{"compound": "the reaction AlH2(CH3)* → AlH(CH3)* + H* on Al-terminated NiAl(100)", "method": "harmonic transition-state theory on RPBE//rev-vdW-DF2", "log₁₀ of the forward rate constant kf (s⁻¹) at 200 °C": 9.7, "log₁₀ of the forward rate constant kf (s⁻¹) at 300 °C": 10.3, "log₁₀ of the forward rate constant kf (s⁻¹) at 400 °C": 10.8, "log10(k_rev/s⁻¹) at 300 °C, per site at unit coverages": 8.2, "log₁₀ of the surface reaction probability per collision from the gas phase at 300 °C": 0.0}
{"compound": "reaction Rh(hfac)(CO)2* → Rh(hfac)(CO)* + CO* on Rh(111) precovered with 0.6 hfac per nm²", "system": "1.57 nm² cell, hfac: hexafluoroacetylacetonate", "method": "harmonic transition-state theory on r2SCAN+rVV10//rev-vdW-DF2", "remark": "the same calculation in rev-vdW-DF2 missed its lab check on clean surfaces' barriers; the slab's lower magnetic state isn't used; may be too fast, as any rise to the separated fragments isn't counted", "log₁₀ of the forward rate constant kf (s⁻¹) at 200 °C": 7.9, "log₁₀ of the forward rate constant kf (s⁻¹) at 300 °C": 8.9, "log₁₀ of the forward rate constant kf (s⁻¹) at 400 °C": 9.6, "log10 γ (reaction probability per gas-phase collision with the surface, no blocking by the layer, 300 °C)": 0.0}
{"compound": "dissociation of adsorbed CH3CH(CH3)OH into CH3CH(CH2)OH* and H* on Ru(0001) carrying 0.6 p-cymene per nm²", "system": "1.59 nm² cell, cymene: p-cymene", "method": "harmonic transition-state theory on RPBE//rev-vdW-DF2", "remark": "may be too fast, as any rise to the separated fragments isn't counted; the reactant is unbound in this method, so this means little", "log₁₀ of the forward rate constant kf (s⁻¹) at 200 °C": 3.0, "log₁₀ of the forward rate constant kf (s⁻¹) at 300 °C": 4.6, "log₁₀ of the forward rate constant kf (s⁻¹) at 400 °C": 5.7}
{"compound": "Cl transfer to the surface (SiHCl3* → SiHCl2* + Cl*) on the Si-terminated TaSi2(10-12) slab with a preadsorbed Ta layer of 17.7 atoms nm⁻²", "system": "1.53 nm² cell", "method": "harmonic transition-state theory on optB88-vdW//rev-vdW-DF2", "remark": "the same calculation in rev-vdW-DF2 missed its lab check on clean surfaces' barriers; an adsorbed state may be short-lived; it may split as it lands; the layer has a lower arrangement that the search missed; the saddle is mainly another motion than the bond's breaking; further bonds break past the saddle", "log₁₀ of the forward rate constant kf (s⁻¹) at 200 °C": 12.6, "log₁₀ of the forward rate constant kf (s⁻¹) at 300 °C": 12.7, "log₁₀ of the forward rate constant kf (s⁻¹) at 400 °C": 12.7}
{"compound": "reaction Sc(CH3)Cp2* → ScCp2* + CH3* on Al/Sc-terminated Al3Sc(111)", "method": "harmonic transition-state theory on optB88-vdW//rev-vdW-DF2", "remark": "the same calculation in rev-vdW-DF2 missed its lab check on barriers; an adsorbate's ring lies on the surface, and has nearly left its metal", "log₁₀ of the forward rate constant kf (s⁻¹) at 200 °C": 10.9, "log₁₀ of the forward rate constant kf (s⁻¹) at 300 °C": 11.3, "log₁₀ of the forward rate constant kf (s⁻¹) at 400 °C": 11.7}
{"compound": "reaction Ta(cyclo[CCHCHCHCH])(CO)4* → Ta(CO)4* + cyclo[CCHCHCHCH]* on N-terminated ε-TaN(10-11)", "method": "harmonic transition-state theory on optB88-vdW//rev-vdW-DF2", "remark": "the same calculation in rev-vdW-DF2 missed its lab check on barriers; an adsorbate's ring lies on the surface, and has nearly left its metal", "log₁₀ of the forward rate constant kf (s⁻¹) at 200 °C": 7.1, "log₁₀ of the forward rate constant kf (s⁻¹) at 300 °C": 8.0, "log₁₀ of the forward rate constant kf (s⁻¹) at 400 °C": 8.7}
{"compound": "reaction SiH2I2* → SiHI2* + H* on Si-terminated C54-TiSi2(111) precovered with 3.9 (Cp) per nm²", "system": "1.82 nm² cell", "method": "harmonic transition-state theory on optB88-vdW//rev-vdW-DF2", "remark": "the same calculation in rev-vdW-DF2 missed its lab check on clean surfaces' barriers; an adsorbed state may be short-lived; it may split as it lands; the layer has a lower arrangement that the search missed; the layer rearranges into a higher form than its reference, and a lower one may exist; only an estimate, as no saddle converged", "log₁₀ of the forward rate constant kf (s⁻¹) at 200 °C": -1.3, "log₁₀ of the forward rate constant kf (s⁻¹) at 300 °C": 1.0, "log₁₀ of the forward rate constant kf (s⁻¹) at 400 °C": 2.7}
{"compound": "loss of one H atom from adsorbed CH3CHCH2 to the surface, forming CH3CHCH* and H*, on Al-terminated Ni2Al3(10-11)", "method": "harmonic transition-state theory on optB88-vdW//rev-vdW-DF2", "remark": "the same calculation in rev-vdW-DF2 missed its lab check on barriers", "log₁₀ of the forward rate constant kf (s⁻¹) at 200 °C": 1.2, "log₁₀ of the forward rate constant kf (s⁻¹) at 300 °C": 3.4, "log₁₀ of the forward rate constant kf (s⁻¹) at 400 °C": 4.9, "log10(k_rev/s⁻¹) at 300 °C, per site at unit coverages": 5.3, "log₁₀ of the surface reaction probability per collision from the gas phase at 300 °C": -0.3}
{"compound": "reaction ScCl3* + H* → ScCl2* + HCl* on Sc/Si-terminated ScSi(010) (axes c < a < b)", "method": "harmonic transition-state theory on RPBE//rev-vdW-DF2", "remark": "freeing the products takes more than this barrier; the path's real top is probably higher; only an estimate, as no saddle converged; a reactant or product has no intact minimum", "log10 k_fwd (s⁻¹ per site, unit coverages) at 200 °C": -17.3, "log10 k_fwd (s⁻¹ per site, unit coverages) at 300 °C": -11.7, "log10 k_fwd (s⁻¹ per site, unit coverages) at 400 °C": -7.7}
{"compound": "reaction Ir(C2H4)2(Cp)* → Ir(C2H4)(Cp)* + C2H4* on Ir(211) precovered with 7.7 O per nm²", "system": "1.82 nm² cell", "method": "harmonic transition-state theory on optB88-vdW//rev-vdW-DF2", "remark": "the same calculation in rev-vdW-DF2 missed its lab check on clean surfaces' barriers; may be too fast, as any rise to the separated fragments isn't counted", "log₁₀ of the forward rate constant kf (s⁻¹) at 200 °C": 5.1, "log₁₀ of the forward rate constant kf (s⁻¹) at 300 °C": 6.6, "log₁₀ of the forward rate constant kf (s⁻¹) at 400 °C": 7.7, "log10 γ (reaction probability per gas-phase collision with the surface, no blocking by the layer, 300 °C)": 0.0}
{"compound": "elementary step SiH2I2* → SiHI2* + H* on the Ni/Si-terminated NiSi(111) surface precovered by 1.9 acac nm⁻²", "system": "1.54 nm² cell, acac: acetylacetonate", "method": "harmonic transition-state theory on r2SCAN+rVV10//rev-vdW-DF2", "remark": "the same calculation in rev-vdW-DF2 missed its lab check on clean surfaces' barriers; a lower path may have been missed; the saddle is mainly another motion than the bond's breaking", "log₁₀ of the forward rate constant kf (s⁻¹) at 200 °C": 11.6, "log₁₀ of the forward rate constant kf (s⁻¹) at 300 °C": 11.7, "log₁₀ of the forward rate constant kf (s⁻¹) at 400 °C": 11.8, "log10(k_rev/s⁻¹) at 300 °C, per site at unit coverages": 0.6, "log10 γ (reaction probability per gas-phase collision with the surface, no blocking by the layer, 300 °C)": -0.3}
{"compound": "Al(CH3CH(CH2)CH3)(Cp)* → Al(Cp)* + CH3CH(CH2)CH3* on Al/Rh-terminated RhAl(110)", "method": "harmonic transition-state theory on RPBE//rev-vdW-DF2", "remark": "an adsorbate's ring lies on the surface, and has nearly left its metal", "log₁₀ of the forward rate constant kf (s⁻¹) at 200 °C": 5.0, "log₁₀ of the forward rate constant kf (s⁻¹) at 300 °C": 6.6, "log₁₀ of the forward rate constant kf (s⁻¹) at 400 °C": 7.7}
{"compound": "*CH3N(CH2)CH2 → *CH2N(CH2)CH2 + *H over Pt(111)", "method": "harmonic transition-state theory on RPBE//rev-vdW-DF2", "log₁₀ of the forward rate constant kf (s⁻¹) at 200 °C": 6.7, "log₁₀ of the forward rate constant kf (s⁻¹) at 300 °C": 7.9, "log₁₀ of the forward rate constant kf (s⁻¹) at 400 °C": 8.7, "log10(k_rev/s⁻¹) at 300 °C, per site at unit coverages": 4.9}
{"compound": "step CH3OH* + Cl* → CH3O* + HCl* on Mo(110) with a preadsorbed Cl coverage of 5.3 nm⁻²", "system": "1.12 nm² cell", "method": "harmonic transition-state theory on r2SCAN+rVV10//rev-vdW-DF2", "remark": "the same calculation in rev-vdW-DF2 missed its lab check on clean surfaces' barriers; the layer rearranges into a higher form than its reference, and a lower one may exist", "log10 k_fwd (s⁻¹ per site, unit coverages) at 200 °C": 4.1, "log10 k_fwd (s⁻¹ per site, unit coverages) at 300 °C": 5.7, "log10 k_fwd (s⁻¹ per site, unit coverages) at 400 °C": 6.9}
{"compound": "the reaction Al(CH3)2Cl* → Al(CH3)2* + Cl* on Al-terminated γ-TiAl(110) precovered with 6.6 I per nm²", "system": "1.37 nm² cell", "method": "harmonic transition-state theory on rev-vdW-DF2", "remark": "this method missed its lab check on clean surfaces' barriers; the surface itself rearranges; the layer rearranges into a higher form than its reference, and a lower one may exist; an adsorbed state may be short-lived; may include a further rebuilding of the surface; may be too fast, as any rise to the separated fragments isn't counted", "log₁₀ of the forward rate constant kf (s⁻¹) at 200 °C": 4.7, "log₁₀ of the forward rate constant kf (s⁻¹) at 300 °C": 6.0, "log₁₀ of the forward rate constant kf (s⁻¹) at 400 °C": 6.9}
{"compound": "the reaction SiH3CH3* → SiH2CH3* + H* on Co/Si-terminated CoSi(100) precovered with 13.7 Si per nm²", "system": "1.17 nm² cell", "method": "harmonic transition-state theory on optB88-vdW//rev-vdW-DF2", "remark": "the same calculation in rev-vdW-DF2 missed its lab check on clean surfaces' barriers", "log₁₀ of the forward rate constant kf (s⁻¹) at 200 °C": 4.5, "log₁₀ of the forward rate constant kf (s⁻¹) at 300 °C": 5.7, "log₁₀ of the forward rate constant kf (s⁻¹) at 400 °C": 6.6, "log10(k_rev/s⁻¹) at 300 °C, per site at unit coverages": -2.0, "log₁₀ of the surface reaction probability per collision from the gas phase at 300 °C": -5.5}